Task: estimate the HSE03 result for K3NaTeSO8 (P3m1) (remark: doubtful: it includes the strain energy of another functional's geometry).
Answer: ΔH_mix relative to K3NaS2O8 (P-3m1) and K3NaTe2O8 (P-3m1) 19.68 meV per atom